Computed values

1. BeHgZn₃Te₅ (space group No. 44), (100) slab, 6.4 Å film: hybrid DFT (HSE06) ionization potential 5.40 eV
2. Tl₂SeBr₆ (space group No. 87), (101) slab, 17.7 Å film: DFT-PBEsol ionization potential 6.45 eV
3. CdNiF4, (010) film, about 10 Å thick ({110} on the underlying tetragonal axes), with Br for the outermost F: hybrid DFT (HSE06) ionization potential 6.19 eV
4. ordered PbSe₀.₇₅Te₀.₂₅ (space group No. 44), (100) slab, 12.4 Å film: DFT-PBEsol ionization potential 4.43 eV
5. ThCl4 (space group I41/a), (100) surface, 6.4 Å film: hybrid DFT (HSE06) (remark: doubtful: the cells may differ in a second way, such as a distortion that only some of them made, so their differences needn't come from the stated change) ionization potential 9.17 eV
6. Bi₂S₂Te (space group No. 166), isolated sheet, 2 layers: HSE06+D3 ionization potential 6.62 eV
7. ordered Sn₀.₈Ge₀.₂Se (space group No. 79), (100) slab, 13.9 Å film: DFT (r2SCAN) ionization potential 4.49 eV
8. yttrium scandate (space group No. 148), (10-11) slab, 4.5 Å film: DFT (r2SCAN) ionization potential 4.08 eV
9. InGa₃N₂As₂ (space group No. 8), (010) slab, 9.0 Å film: DFT-PBEsol ionization potential 4.50 eV
10. HfSnSe2Te2 (space group C2/m), (010) surface, 7.7 Å film: DFT (r2SCAN) ionization potential 5.38 eV
11. BaSnNb2O8 (space group C2/m), (110) surface, 10.0 Å film: v2-sregTM ionization potential 6.65 eV
12. NbVO₅ (space group No. 129), (100) slab, 10.2 Å film: DFT (r2SCAN) ionization potential 7.65 eV
13. ordered Sr₀.₅Ca₁.₅Ge (space group No. 26), (110) slab, 8.5 Å film: r2SCAN+rVV10 ionization potential 2.55 eV
14. HfTiPt₂Se₈, Nb dopant on a Pt site (site 1 of 2) in a sheet, 1 in 4: DFT (r2SCAN) ionization potential 5.39 eV
15. PdAs2O6 (space group P-31m), (11-20) surface, 9.8 Å film: DFT-PBEsol ionization potential 6.58 eV
16. MgZn₅Se₄Te₂ (space group No. 157), (10-10) slab, 12.4 Å film: TM ionization potential 5.68 eV
17. Sr₂SnS₃ (space group No. 15), (110) slab, 10.8 Å film: HISS ionization potential 4.56 eV
18. In4GaP4As (space group Imm2), (100) surface, 4.1 Å film: TM ionization potential 5.20 eV
19. chalcopyrite copper gallium selenide, (110) slab, 4.0 Å film: hybrid DFT (HSE06) ionization potential 6.32 eV
20. CaCu₂S₂ (space group No. 164), (11-20) slab, 7.7 Å film: DFT (LDA) ionization potential 4.27 eV
21. In3GaAsSb3 (space group R3m), (11-20) surface, 8.9 Å film: DFT-PBEsol ionization potential 4.66 eV
22. AgBiF₄ (space group No. 109), (110) slab, 10.8 Å film: BLYP ionization potential 6.49 eV
23. MoSSe (space group No. 58), isolated sheet, 3 layers: HSE06+D3 ionization potential 5.64 eV
24. InAlBP₃ (space group No. 31), (100) slab, 11.1 Å film: DFT (r2SCAN) ionization potential 5.46 eV
25. HgSnSe (space group P3m1), (11-20) surface, 6.2 Å film: hybrid DFT (HSE06) ionization potential 5.08 eV
26. α-cristobalite aluminium phosphate, (110) slab, 5.1 Å film: LAK ionization potential 8.86 eV
27. GaSBr (space group No. 31), isolated sheet, 2 layers: SCAN ionization potential 6.91 eV
28. LaPtI, Te substituting for I in a sheet, 1 in 8: DFT (r2SCAN) (remark: doubtful) ionization potential 4.90 eV
29. ScCuSSe (space group No. 12), (110) slab, 10.7 Å film: DFT-PBEsol ionization potential 5.26 eV
30. Li₂RaSiS₄ (space group No. 121), (100) slab, 6.6 Å film: DFT (r2SCAN) ionization potential 6.02 eV
31. ordered Si₀.₅Ge₀.₂₅Sn₀.₂₅ (space group No. 10), (100) slab, 13.3 Å film, hydrogen-capped: DFT (r2SCAN) ionization potential 4.28 eV
32. MnPt₂Se₆, neutral Se-on-Pt antisite defect in a sheet, 27-atom cell: sX-LDA (remark: doubtful) ionization potential 5.74 eV